RPBE predicts that sigma-5 (210)[001] symmetric tilt grain boundary in fcc Ag with Ga impurity (one solute atom per 0.75 nm²) (remark: the same calculation in r2SCAN missed its lab check) has a segregation energy from a substitutional site in bulk Ag (negative if bound) (most stable site) of -0.26 eV. rev-vdW-DF2 gives the reaction Mo(PF3)6(g) + 18 H2O(g) → Mo(s) + 9 O2(g) + 6 PH3(g) + 18 HF(g) (remark: this method missed its lab check, putting depositions too far uphill) an electronic reaction energy of 55.11 eV, a reaction free energy with each gas at 1 bar (200 °C) of 42.89 eV, a reaction free energy with each gas at 1 bar (300 °C) of 40.81 eV and a reaction free energy with each gas at 1 bar (400 °C) of 38.74 eV.